Q: What does r²SCAN give for GeRhV (Pnma)?
A: The root-mean-square Fermi speed ⟨v_F²⟩^(1/2) is 1.73 10⁵ m/s.

Q: What does r²SCAN give for Al₄Mo₂Y (I4/mmm)?
A: The root-mean-square Fermi speed ⟨v_F²⟩^(1/2) is 4.34 10⁵ m/s and the plasma frequency anisotropy ω_p,max/ω_p,min is 1.09.